V4C3 (C2/m, monoclinic); vdW-DF3-opt1; formation energy: -0.56 eV per atom
Sr2Mg2Au2Si3Ge (C2, monoclinic); PET-OMat-S (machine-learned potential); volume: 21.1 Å³ per atom
Zn4STe3 (I-42m, tetragonal); PET-MAD-S 1.6 (machine-learned potential); bulk modulus: 52 GPa
InNiF6 (R-3, rhombohedral); r2SCAN+rVV10; largest spin moment on one atom: 2.248 μB